Zr3Se4 (zirconium selenide) (space group Cmmm), (201) face by r2SCAN => work function 3.68 eV
ThB2C (space group R-3m) by r2SCAN => shear modulus 129 GPa, Young's modulus 314 GPa
orthorhombic yttrium nickelate, (121) face by r2SCAN => surface energy 1.45 J/m²
FeGa6Sn2 intermetallic (space group Amm2) by r²SCAN+DMFT at 600 K with a fixed double counting => magnetic ions' share of the states at the poorer edge of the gap by DMFT, taken as 0 if there is no gap or a wide band sets it 0.00 %, mean lasting moment of the Fe atoms by DMFT 0.49 μB
SrCu3Mn4O12 (strontium copper manganese oxide) (space group Im-3), transition: Curie by r²SCAN+U fit to orders, Monte Carlo => Curie temperature by the fit to orders 160 K
Sm2Ir3Ge5 (samarium iridium germanide) (space group Ibam), (010) face by r2SCAN => surface energy 1.18 J/m²
Mn5Co6Al intermetallic (space group Cmmm) by r2SCAN => magnetic moment 1.67 μB per atom
Pd7Sn (space group Fm-3m) by r2SCAN => density 11.57 g/cm³, energy above competing phases 10 meV/atom, cohesive energy 4.24 eV/atom, states at Fermi level 1.03 per eV per atom
La3CoSi2 (lanthanum cobalt silicide) (space group Pnma) by r2SCAN => volume 25.5 Å³ per atom
Sr2NdSmMn4O12 (space group Cm) by r2SCAN (remark: 4f moments left out) => largest atomic moment 2.97 μB, magnetisation 0.73 T, size of the spin polarisation at Fermi level 100 %, lead of parallel spins over the best other order 19 meV per magnetic atom
Ba3SnN (barium tin nitride) (space group P63/mmc) by r²SCAN+rVV10 => magnetic moment 0.16 μB per atom
ZrSe5 (zirconium selenide) (space group Cmcm) by rev-vdW-DF2 => volume 26.2 Å³ per atom